Computed values

We ran GGA-PBEsol on a (110)-oriented film of TiV₂Mo intermetallic (with a thickness of about 9 Å) and found that its electronic DOS in a window of about ±0.2 eV centered on the Fermi energy is 1.635 states/eV per atom.
When the (112̄0) face of IrPd₂Sn₄ intermetallic [R3̄m, no. 166] (10.5 Å thick) is calculated with rev-vdW-DF2, the electronic DOS in a window of about ±0.2 eV centered on the Fermi energy is 0.459 states/eV per atom.
When the (110) face of AgAuSn intermetallic [F4̄3m, no. 216] (11.3 Å thick) is calculated with mBEEF (remark: doubtful), the electronic DOS in a window of about ±0.2 eV centered on the Fermi energy is 0.459 states/eV per atom.
We ran DFT-LDA on an Ag2 Ca1 Ge1 Si1(100) slab [I4mm, no. 107] (6.4 Å thick) and found that its electronic DOS in a window of about ±0.2 eV centered on the Fermi energy is 0.363 states/eV per atom.
We ran DFT-LDA on PtNi4Cu4 [I4/mmm] and found that its electronic DOS in a window of about ±0.2 eV centered on the Fermi energy is 1.115 states/eV per atom.
We ran HSE06 hybrid DFT on the (100) face of strontium copper germanide SrCuGe [I4₁md, no. 109] (8.6 Å thick) and found that its electronic DOS in a window of about ±0.2 eV centered on the Fermi energy is 0.404 states/eV per atom.
We ran r2SCAN+SOC on the (100) face of Pd₂Au₆Al intermetallic [C2/m, no. 12] (21.1 Å thick) and found that its electronic DOS in a window of about ±0.2 eV centered on the Fermi energy is 0.316 states/eV per atom.
We ran GGA-PBEsol on the (001) face of cobalt ruthenium phosphide CoRuP₂ [P2₁/m, no. 11] (5.8 Å thick) (remark: doubtful) and found that its electronic DOS in a window of about ±0.2 eV centered on the Fermi energy is 0.753 states/eV per atom.
We ran SCAN+rVV10 on the (001) face of SrCa₃Rh intermetallic [P1̄, no. 2] (21.1 Å thick) and found that its electronic DOS in a window of about ±0.2 eV centered on the Fermi energy is 0.640 states/eV per atom.
We ran DFT-LDA on the (101) face of tantalum manganese silicide Ta₄MnSi [P4/mcc, no. 124] (3.9 Å thick) and found that its electronic DOS in a window of about ±0.2 eV centered on the Fermi energy is 0.985 states/eV per atom.
We ran GGA-PBEsol on the (11-20) surface of MnNiSn [P63/mmc] (4.3 Å film) and found that its electronic DOS in a window of about ±0.2 eV centered on the Fermi energy is 0.818 states/eV per atom, its near-E_F spin polarization is -39.14 % and its largest local magnetic moment (spin contribution) is 3.403 μB.
We ran r2SCAN+SOC on the (101) face of titanium zinc antimonide Ti₅ZnSb₂ [I4/mcm, no. 140] (6.9 Å thick) and found that its electronic DOS in a window of about ±0.2 eV centered on the Fermi energy is 1.079 states/eV per atom.
We ran HSE06 hybrid DFT on a C1 Nb1 Sn1 V1(112̄0) slab [P6̄m2, no. 187] (6.3 Å thick) and found that its electronic DOS in a window of about ±0.2 eV centered on the Fermi energy is 0.502 states/eV per atom.
When the (100) face of ScTa₂Ru intermetallic [Immm, no. 71] (9.5 Å thick) is calculated with GGA-PBEsol, the electronic DOS in a window of about ±0.2 eV centered on the Fermi energy is 1.037 states/eV per atom.
When the (100) face of PdZn₃ intermetallic [I4/mmm, no. 139] (7.4 Å thick) is calculated with GGA-PBEsol, the electronic DOS in a window of about ±0.2 eV centered on the Fermi energy is 0.293 states/eV per atom.
We ran GGA-PBEsol on a (001)-oriented film of zirconium zinc carbide Zr₂ZnC (thickness: approx. 9 Å, indexing: ordered cell, substitution: Cd for outermost Zn) and found that its electronic DOS in a window of about ±0.2 eV centered on the Fermi energy is 0.560 states/eV per atom.
When the (100) face of Ni₃Si (trinickel silicide) [I4/mmm, no. 139] (5.2 Å thick) is calculated with r2SCAN meta-GGA, the electronic DOS in a window of about ±0.2 eV centered on the Fermi energy is 1.146 states/eV per atom.
When the (100) face of praseodymium rhodium silicide PrRh₂Si₂ [I4/mmm, no. 139] (6.1 Å thick) is calculated with GGA-PBEsol, the electronic DOS in a window of about ±0.2 eV centered on the Fermi energy is 1.813 states/eV per atom, the near-E_F spin polarization is 70.18 % and the largest local magnetic moment (spin contribution) is 2.271 μB.
When the (101̄0) face of URuGa intermetallic [P6̄2m, no. 189] (5.8 Å thick) is calculated with r2SCAN meta-GGA, the electronic DOS in a window of about ±0.2 eV centered on the Fermi energy is 0.948 states/eV per atom, the near-E_F spin polarization is 41.70 % and the largest local magnetic moment (spin contribution) is 2.183 μB.
We ran r2SCAN+D3(BJ) on an atomically thin sheet of As1 S4 Ti1 [P2/m, no. 10] (1 ML) and found that its electronic DOS in a window of about ±0.2 eV centered on the Fermi energy is 0.338 states/eV per atom.
We ran r2SCAN meta-GGA on a C2 N3 Sc8(110) slab [C2/m, no. 12] (16.6 Å thick) and found that its electronic DOS in a window of about ±0.2 eV centered on the Fermi energy is 0.620 states/eV per atom.
When the (112̄0) face of Mg₇Pd₂Ag intermetallic [P3m1, no. 156] (9.2 Å thick) is calculated with GGA-PBEsol (remark: doubtful), the electronic DOS in a window of about ±0.2 eV centered on the Fermi energy is 0.450 states/eV per atom.
We ran HSE06 hybrid DFT on Au₅Ag intermetallic [Cmmm, no. 65] and found that its electronic DOS in a window of about ±0.2 eV centered on the Fermi energy is 0.246 states/eV per atom.
When the (112̄0) face of niobium tungsten titanium carbide Nb₂WTiC₄ [R3m, no. 160] (6.2 Å thick) is calculated with r2SCAN meta-GGA, the electronic DOS in a window of about ±0.2 eV centered on the Fermi energy is 0.444 states/eV per atom.